DFT results

When I2 Nb1 S1 (space group C2, #5) is calculated with rev-vdW-DF2, the average electron effective mass is 0.51 mₑ.